Mn4Rh2IrPt (space group I4/mmm) by r2SCAN => maximum atomic magnetic moment μ_max 3.73 Bohr magnetons, μ_0M 0.00 T, magnitude of the spin polarization at the Fermi level 0.00 %, E(lowest non-FM order) − E(FM) -48 meV per magnetic atom
As1 Ba2 (space group I41/amd) by r2SCAN (remark: the magnetic order is undecided) => total magnetic moment per atom 0.3 Bohr magnetons per atom
Sc5Sb3Te12 (space group P2/m), no spin by r2SCAN+rVV10 => atomic volume 32 A^3/atom
Mn3 Mo1 O6 (space group R-3) by r2SCAN => formation energy per atom -2.0 eV per atom
Cu1 O6 W2 (space group P1) by r2SCAN => crystal density 7.15 g/cm³, decomposition energy (negative if stable) 46 meV per atom, cohesive energy (E_coh) 6.11 eV per atom, N(E_F) 0.08 per eV per atom
Bi1 O6 Ti2 (space group C2/m) by r2SCAN+rVV10 => total magnetic moment per atom 0.0 Bohr magnetons per atom
CuHfSnO5 (space group P3m1) by r2SCAN+rVV10 => crystal density 7.34 g/cm³, decomposition energy (negative if stable) 296 meV per atom, cohesive energy (E_coh) 5.65 eV per atom, N(E_F) 0.20 per eV per atom
In5 S4 Sc1 (space group P21/m) by r2SCAN+rVV10 => total magnetic moment per atom 0.0 Bohr magnetons per atom
B1 Mn1 Os2 (space group R3m) by r2SCAN => total magnetic moment per atom 0.0 Bohr magnetons per atom
N1 O4 Ta3 (space group P-3c1) by r2SCAN => atomic volume 12 A^3/atom
orthorhombic Mn2B (space group Fddd), (101) surface by r2SCAN => surface energy per unit area 2.6 J/m²
Na3 Nb4 O24 Sr5 V4 (space group C2), (221)-oriented surface by r2SCAN => surface energy per unit area 1.2 J/m²